Calculated properties

With rev-vdW-DF2, we obtain for an ordered monolayer of the amine C18H39N (R-NH2 → RNH2*, R = octadecyl) on adsorbate-free Ir(111) surface (3.93 molecules/nm², 1 per cell) (remark: this kind of calculation missed its lab check; such tilts were far too large) a tilt angle of the tails relative to the surface normal of 47 °.